When dissolved K in AlSc (space group Pm-3m, No. 221) (element-rich limits at μi = μi(pure element) or where a vacancy formation energy reaches zero, other compounds neglected) is calculated with PBEsol on r2SCAN geometries (remark: the same calculation in r2SCAN missed its lab check; may not be converged with the cell's size; this route is in doubt), the equilibrium activation energy of diffusion by Sc vacancies, from its most stable site (Sc-rich) is 3.04 eV and the equilibrium activation energy of diffusion by Sc vacancies, from its most stable site (Al-rich) is 2.11 eV.